Calculations on gaseous Co(Me-amd)2 (10 Pa in 100 Pa of N2, Me-amd: N,N'-dimethylacetamidinate) with unimolecular rate theory on ωB97M-V//PBE0-D3(BJ) (remark: this method missed its lab check on main-group rates; a ground state's spin is unsure) yield a log k upper limit (base 10, k in s⁻¹) for total one-step unimolecular decomposition at 100 °C of -16.2, a log k upper limit (base 10, k in s⁻¹) for total one-step unimolecular decomposition at 200 °C of -8.4, a log k upper limit (base 10, k in s⁻¹) for total one-step unimolecular decomposition at 300 °C of -3.3 and a log k upper limit (base 10, k in s⁻¹) for total one-step unimolecular decomposition at 400 °C of 0.2.